Calculated properties

CuAu2AgIn2 (space group R3m) by PET-OMat-S (machine-learned potential) -> lowest q = 0 optical phonon frequency ν$_{opt}$ (minus sign if imaginary) 28.77 1/cm
Sc2MnVO6 (space group R3) by MACE-MPA-0 (machine-learned potential) -> lowest q = 0 optical phonon frequency ν$_{opt}$ (minus sign if imaginary) 23.41 1/cm